Calculated properties

cubic VFeSb, at p = 2.5 GPa / HSE06 / lowest zone-centre optic mode frequency (negative when imaginary): 232.8 cm-1
NaLi2AcP2 [P-3m1], -3% biaxial strain in the (0001) plane / PBEsol (remark: doubtful) / orientationally averaged electronic relative permittivity ε$_{r}$,∞: 10.95 / direction-averaged n(0): 3.308
CrIr2Ru4Ti [Cmmm] / WC / electronic density of states near the Fermi level (within about 0.4 eV): 0.991 states/eV per atom
ordered InAs$_{0.4}$Sb$_{0.6}$ [R3m], biaxially strained by -0.75% in the (11$\bar{2}$0) plane / r2SCAN / atomic volume: 32.2 Å^3/atom
NiPtCuAl [Pmmm], in the AgPtCuAl lattice / AM05 / magnetic moment per atom: 0.00 μ_B/atom
InS (indium monosulfide) [Pnnm], biaxially strained by +1% in the (001) plane / r2SCAN / total energy per atom referenced to zero strain: 1.313 meV atom⁻¹ / direction-averaged in-plane stress σ$_{ip}$ (positive for tension): 0.825 GPa
Cu$_{5}$Ga [Cmmm], +2% biaxial strain in (001), no Poisson relaxation / HSE06 / electronic density of states near the Fermi level (within about 0.2 eV): 0.233 states/eV per atom / total energy per atom referenced to zero strain: 7.836 meV atom⁻¹ / direction-averaged in-plane stress σ$_{ip}$ (positive for tension): 4.657 GPa
trirutile-type magnesium tantalate / HSE06 / lowest zone-centre optic mode frequency (negative when imaginary): 28.54 cm-1
orthorhombic BaSi2 [Pnma], +1.6% biaxial strain in the (010) plane, other dimensions held / r2SCAN / lowest zone-centre optic mode frequency (negative when imaginary): 51.87 cm-1
LaIn$_{2}$NC$_{2}$ [P$\bar{3}$m1] / WC / atomic volume: 15.3 Å^3/atom
Bi$_{3}$SbS$_{3}$Te$_{3}$ [Pm], -2.4% [010] uniaxial strain / LDA / theoretical direct band gap: 0.470 eV
Mg$_{2}$Si (magnesium silicide) [Fm$\bar{3}$m], biaxially strained by +2% in the (111) plane / r2SCAN / total energy per atom referenced to zero strain: 7.123 meV atom⁻¹ / direction-averaged in-plane stress σ$_{ip}$ (positive for tension): 2.604 GPa